Computed values

According to HSE06 on r²SCAN geometries, a Zn atom (bonded to 4 O; 2.61 Å from the defect) at an O vacancy (charge 0; the missing O was bonded to 1 In, 1 Ga and 2 Zn; nearest metals Zn at 1.8 Å, Ga at 2.1 Å, In at 2.5 Å, Zn at 2.6 Å and Zn at 2.9 Å) in amorphous phase of In-Ga-Zn-O with 1:1:2 cation stoichiometry (remark: such values missed their lab check; a learned potential made the glass) has a ⁶⁷Zn quadrupolar coupling constant C_Q of 41.7 MHz.